Q: What does HSE06 + spin-orbit coupling give for free carriers (electrons) in PbCl2-type thorium disulphide (Pnma)?
A: The 900 K Seebeck coefficient when doped to 1e+18 carriers per cubic centimeter is -577 μV K⁻¹, the 900 K Seebeck coefficient when doped to 1e+19 carriers per cubic centimeter is -380 μV K⁻¹, the 900 K Seebeck coefficient when doped to 1e+20 carriers per cubic centimeter is -190 μV K⁻¹ and the 900 K Seebeck coefficient when doped to 1e+21 carriers per cubic centimeter is -56 μV K⁻¹.

Task: estimate the DFT (r2SCAN) result for rhombohedral neodymium aluminium borate.
Answer: electron polaron coupling constant α 6.71 and averaged LO-phonon energy ELO 61 meV

Q: What does r2SCAN + spin-orbit coupling give for hole transport in AsCa2O7P (Cm)?
A: The 600 K Seebeck coefficient when doped to 1e+18 carriers per cubic centimeter is 760 μV K⁻¹, the 600 K Seebeck coefficient when doped to 1e+19 carriers per cubic centimeter is 562 μV K⁻¹, the 600 K Seebeck coefficient when doped to 1e+20 carriers per cubic centimeter is 364 μV K⁻¹ and the 600 K Seebeck coefficient when doped to 1e+21 carriers per cubic centimeter is 170 μV K⁻¹.

Q: What does r2SCAN + spin-orbit coupling give for holes in Al2O3 (C2/m)?
A: The 300 K Seebeck coefficient when doped to 1e+18 carriers per cubic centimeter is 659 μV K⁻¹, the 300 K Seebeck coefficient when doped to 1e+19 carriers per cubic centimeter is 460 μV K⁻¹, the 300 K Seebeck coefficient when doped to 1e+20 carriers per cubic centimeter is 264 μV K⁻¹ and the 300 K Seebeck coefficient when doped to 1e+21 carriers per cubic centimeter is 88 μV K⁻¹.